In2GaSe2S in Cm, +1.6% biaxial strain in the (100) plane
functional: PBE+D3(BJ)
lattice constant a: 19.67 Å
lattice constant b: 3.946 Å
lattice constant c: 9.469 Å
density: 4.967 g/cm³
mean distance to the nearest neighbour: 2.532 Å
shortest distance from In to its first shell of neighbours: 2.542 Å

rhombohedral CuCrS₂ in R3̄m, no. 166, uniaxial strain ε = -2% along [0001]
functional: PBEsol
lattice constant a: 3.502 Å
lattice constant c: 19.88 Å
density: 4.238 g/cm³
mean distance to the nearest neighbour: 2.163 Å
shortest distance from S to its first shell of neighbours: 2.097 Å
longest distance from S to its first shell of neighbours: 2.360 Å
experiment: unstrained CuCrS2 (rhombohedral, R-3m): a = 3.482, c = 18.686 Å

rhombohedral BiSbTe₃ in R3m, no. 160, under 3 GPa
functional: PBE+D3(BJ)
lattice constant a: 4.248 Å
lattice constant c: 29.26 Å
density: 7.772 g/cm³
mean distance to the nearest neighbour: 3.026 Å
shortest distance from Bi to its first shell of neighbours: 3.034 Å
longest distance from Bi to its first shell of neighbours: 3.177 Å

rhombohedral ordered Hf₀.₆Zr₀.₄N in R3̄m, no. 166, -2% isotropic strain within the (0001) plane
functional: PBE
lattice constant a: 3.165 Å
lattice constant c: 40.24 Å
density: 11.24 g/cm³
mean distance to the nearest neighbour: 2.254 Å
shortest distance from N to its first shell of neighbours: 2.237 Å
longest distance from N to its first shell of neighbours: 2.303 Å

monoclinic CaCr₂SiO₆ in C2, no. 5
functional: PBE+U
lattice constant a: 10.04 Å
lattice constant b: 8.855 Å
lattice constant c: 5.507 Å
β of the conventional cell: 103.5 °

monoclinic ordered Mg₀.₅Hg₀.₅Te₅ in C2/m, no. 12, under 1 GPa
functional: PBEsol
lattice constant a: 10.79 Å
lattice constant b: 7.889 Å
lattice constant c: 8.877 Å
density: 6.827 g/cm³
mean distance to the nearest neighbour: 2.824 Å
shortest distance from Mg to its first shell of neighbours: 2.940 Å

monoclinic AgInCuSn in Pm, no. 6, under 2 GPa
functional: PBE
lattice constant a: 5.693 Å
lattice constant b: 4.207 Å
lattice constant c: 6.839 Å
density: 8.243 g/cm³
mean distance to the nearest neighbour: 2.700 Å
shortest distance from Sn to its first shell of neighbours: 2.603 Å

rhombohedral PbCd₆S₇ in R3m, no. 160
functional: PBE
lattice constant a: 4.218 Å
lattice constant c: 74.53 Å
density: 4.797 g/cm³
mean distance to the nearest neighbour: 2.588 Å